Calculated properties

DFT-r2SCAN run on Hf2TiAl3 (P63/mmc) finished: computed electronic band gap = 0.00 eV
DFT-HSE06 run on Ca2Zn(BO3)2 (C2/m, No. 12) finished: computed electronic band gap = 6.02 eV
DFT-HSE06 run on Ag7Hf6F31 (R-3, No. 148) finished: computed electronic band gap = 4.83 eV
DFT-HSE06 run on LiPuF4 (I4_1/a, No. 88) finished: computed electronic band gap = 3.72 eV
r²SCAN+rVV10 run on Ba2SrSnN (P4/mmm, No. 123) finished: computed electronic band gap = 0.00 eV
DFT-HSE06 run on K2GdF5 (Pnma) finished: computed electronic band gap = 9.02 eV
DFT-HSE06 run on CrTiO3(OH) (Pmc2_1, No. 26) finished: computed electronic band gap = 3.52 eV
DFT-HSE06 run on Sr2Ca(PO4)2 (R-3m, No. 166) finished: computed electronic band gap = 7.41 eV
DFT-HSE06 run on PbCd2Br6 (C2/m, No. 12) finished: computed electronic band gap = 3.63 eV
DFT-HSE06 run on BaPtS3 (P63/mmc) finished: computed electronic band gap = 1.56 eV
GW (G₀W₀@r²SCAN) run on Zn3GaAlSe6 (R3, No. 146) finished: computed electronic band gap = 3.02 eV
DFT-HSE06 run on Li3Al(BO3)2 (P-1) finished: computed electronic band gap = 6.89 eV
DFT-HSE06 run on A-site-ordered perovskite YCu3Mn4O12 (Im-3, No. 204) finished: computed electronic band gap = 0.00 eV
DFT-HSE06 run on K3Cu2MnBr9 (P-3m1, No. 164) finished: computed electronic band gap = 0.00 eV
DFT-HSE06 run on KH2SCl (Pmma) finished: computed electronic band gap = 5.66 eV
DFT-HSE06 run on RbHSeO4 (rubidium hydrogen selenate) (P2_12_12_1, No. 19) finished: computed electronic band gap = 6.01 eV